Calculated properties

Q: What does HSE06 give for Zn<sub>4</sub>SeTe<sub>3</sub> (P3m1, No. 156)?
A: The elastic-constant Debye temperature T<sub>D</sub> is 233.1 K.